At the PBE0-D3(BJ)//ωB97X-D3(BJ) level, the gas-phase DEA reaction ZrF₃Cl + e⁻ → ZrF₃⁻ + Cl (remark: not checked against measurements) shows a thermochemical threshold energy at 0 K of 4.14 eV.
According to HSE06 on r²SCAN geometries, a Ga atom (neighbours O at 1.82, 1.86, 1.86 and 1.96 Å; nearest metal In at 3.01 Å; 2.01 Å from the defect) at an O vacancy (charge +1; the missing O was bonded to 1 In, 1 Ga and 2 Zn; nearest metals In at 1.7 Å, Ga at 2.0 Å, Zn at 2.3 Å, Zn at 2.6 Å and Ga at 3.5 Å) in amorphous InGaZnO4 (cooled at 3 K/ps) (remark: not checked against measurements; a learned potential made the glass; this method's Ga and In couplings were 30 to 70% too small in two measured radicals; the isotropic part lacks core polarization; this form is never the stable one in HSE06) has an isotropic ⁶⁹Ga hyperfine coupling of -29.8 MHz, a principal ⁶⁹Ga hyperfine value (smallest in size) of -23.5 MHz, a principal ⁶⁹Ga hyperfine value (middle in size) of -32.7 MHz and a principal ⁶⁹Ga hyperfine value (largest in size) of -33.2 MHz.